DFT results

We ran optB86b-vdW on FIPbSeSr in P4/nmm and found that its volume is 28.7 Å³/atom.

We ran r2SCAN meta-GGA on Hf₇O₁₆Sn in P1 and found that its volume is 11.6 Å³/atom.